crystal, symmetry, theory, result
CaYP₇O₂₀, C2/c, r2SCAN with spin–orbit coupling, VB spin splitting 0.00 meV; spin-splitting parameter α of the valence band 0.00 eV Å; spin splitting Δ_CB 0.00 meV; spin-splitting coefficient α_CB 0.00 eV Å
monoclinic silicon pyrophosphate, -, r2SCAN with spin–orbit coupling, VB spin splitting 0.00 meV; spin-splitting parameter α of the valence band 0.00 eV Å; spin splitting Δ_CB 0.00 meV; spin-splitting coefficient α_CB 0.00 eV Å
BiCuSF₂, Cmcm, r2SCAN with spin–orbit coupling, VB spin splitting 0.00 meV; spin-splitting parameter α of the valence band 0.00 eV Å; spin splitting Δ_CB 0.00 meV; spin-splitting coefficient α_CB 0.00 eV Å
C₈H₁₀FN₃O₅, P2₁, r2SCAN with spin–orbit coupling, VB spin splitting 0.00 meV; spin splitting Δ_CB 0.00 meV